Simulation summary

Within r2SCAN, ordered Mg₀.₅Cd₀.₅Sc₄Zr (space group No. 139) is found to have a mean atomic volume of 23.7 Å³/atom. Ta4ZnC2P (space group P-6m2) was studied in HSE06, where its B0 equals 206 GPa. SnCsH (space group No. 40) ([010], [100] shear strain component = +0.75%) was studied in r2SCAN, where its lowest zone-center optical phonon frequency (negative if imaginary) equals 38.48 1/cm. Within rVV10, TiReSSe3 (space group P3m1) is found to have a C13 of 12.32 GPa, a C33 of 70.62 GPa, a C44 of 10.61 GPa, a largest atomic spin magnetic moment of 0.260 μ_B and a ν (Hill average) of 0.333. aluminium orthophosphate (space group No. 4) (+2.4% biaxial strain parallel to (001)) was studied in HSE06, where its theoretical min. direct gap equals 7.262 eV, its strain energy equals 1.659 meV/atom and its average in-plane stress (tensile positive) equals 0.787 GPa. RuMn₂Cr (space group No. 225) was studied in r2SCAN, where its ΔEf equals 0.32 eV/atom. Within PBEsol, potassium hexafluoroarsenate(V) (space group No. 148) is found to have a ΔEf of -2.46 eV/atom. Within HSE06, SnNiLuLi (space group No. 216) is found to have a theoretical min. direct gap of 1.071 eV. SnHf₂ (space group No. 140) was studied in PBEsol, where its mean atomic volume equals 21.6 Å³/atom. RbICl (space group Cm) was studied in HISS, where its mean atomic volume equals 46.6 Å³/atom. CdKCl₂Br (space group No. 123) was studied in GAM, where its maximum zone-centre vibrational frequency of the computational cell equals 251.6 1/cm. Within LDA, ZnCdMnO₃ (space group No. 164) (remark: not the ground state; doubtful: it includes the strain energy of another functional's geometry) is found to have a ΔEf of -1.32 eV/atom.